TaS [P-6m2] by PBEsol => crystallographic density Dx 11.79 g cm⁻³, formation energy ΔEcp relative to the most competing phases 140 meV per atom, total DOS at the Fermi energy 0.59 per eV per atom; vs experiment: TaS (phase not stated): density 9.2 g/cm³
orthorhombic CuInSiS4 [Cmcm] by r2SCAN+rVV10 => bulk modulus B0 85 GPa
monoclinic Bi2CdS4 [C2/m] by r2SCAN => ion-clamped dielectric constant (r²SCAN) 10.23
orthorhombic Ac2Au [Pnma] by r2SCAN => atomic volume 35 Å³/atom